Simulation summary

* CrSi2 (chromium disilicide) [No. 180], C40-type structure, fully relaxed shear deformation in the (11-21)[1-100] system: DFT-r2SCAN (remark: on a k-mesh that may miss the band edges) calculated band gap at 0% shear strain 0.57 eV, calculated band gap at 1.4% shear strain 0.57 eV, calculated band gap at 3.5% shear strain 0.56 eV, calculated band gap at 7% shear strain 0.52 eV, calculated band gap at 10.5% shear strain 0.46 eV, calculated band gap at 14% shear strain 0.38 eV
* Ga2O3 (gallium oxide) [No. 12], isostructural with β-Ga2O3, b < c < a setting, β = 104°, [001] compressive loading, remaining stresses relaxed to zero: DFT-r2SCAN (remark: on a k-mesh that may miss the band edges; past the first instability in r2SCAN) calculated band-gap energy at 12% strain in compression 2.34 eV, calculated band-gap energy at 14% strain in compression 2.09 eV, calculated band-gap energy at 16% strain in compression 1.81 eV, calculated band-gap energy at 18% strain in compression 1.49 eV, calculated band-gap energy at 20% strain in compression 1.15 eV, calculated band-gap energy at 22% strain in compression 0.79 eV
* Si [Fd-3m], cleavage through a sheet of interstitial Ni in the (111) plane, 1.95 Ni per nm² or 1 per 4 primitive cells of the plane, neutral cell, cut between atomic planes 2.36 Å apart: DFT-r2SCAN (remark: on a k-mesh that may miss the band edges) calculated Eg with the two halves rigidly pulled apart by 0.25 Å 0.41 eV, calculated Eg with the two halves rigidly pulled apart by 0.45 Å 0.47 eV, calculated Eg with the two halves rigidly pulled apart by 0.56 Å 0.48 eV, calculated Eg with the two halves rigidly pulled apart by 0.65 Å 0.47 eV, calculated Eg with the two halves rigidly pulled apart by 0.9 Å 0.36 eV, calculated Eg with the two halves rigidly pulled apart by 2.2 Å 0.25 eV
* CdTe (cadmium telluride) [No. 216], [210] tensile deformation with full transverse and shear relaxation: HSE06 on r²SCAN geometries (remark: on a coarse k-mesh that may miss the band edges) Eg at the highest stress reached with r2SCAN 1.02 eV